Calculated properties

* monoclinic Ba₂Br₂CdO₂ (space group C2/m, no. 12): r²SCAN+rVV10 splitting of the top two valence bands 0.02 eV
* monoclinic FInO₄W (space group C2/m, no. 12): r2SCAN splitting of the top two valence bands 0.01 eV
* monoclinic Br₃NdSm (space group C2/m, no. 12): r²SCAN+rVV10 splitting of the top two valence bands 0.21 eV
* cubic Cu₃HfLiSe₄ (space group P-43m, no. 215): r2SCAN splitting of the top two valence bands 0.00 eV
* Rb2LiRhF6 (space group Fm-3m): r2SCAN splitting of the top two valence bands 0.00 eV
* triclinic C₁₂H₁₀O₁₆Tb₂ (space group P-1, no. 2): r²SCAN+rVV10 splitting of the top two valence bands 0.00 eV
* monoclinic Li₂S₃Sn (space group C2/c, no. 15): r2SCAN splitting of the top two valence bands 0.01 eV
* InAl2P3 (space group Cc): r2SCAN splitting of the top two valence bands 0.00 eV
* monoclinic AtH₄Rb₅ (space group C2/m, no. 12): r²SCAN+rVV10 splitting of the top two valence bands 0.06 eV
* monoclinic As₄In₂Sr₃ (space group C2/m, no. 12): r²SCAN+rVV10 splitting of the top two valence bands 0.24 eV
* monoclinic C₅H₁₃Cl₃N₂Zn (space group P2₁, no. 4): r²SCAN+rVV10 splitting of the top two valence bands 0.00 eV
* monoclinic CsOH (caesium hydroxide) (space group P2₁/m, no. 11): r²SCAN+rVV10 splitting of the top two valence bands 0.00 eV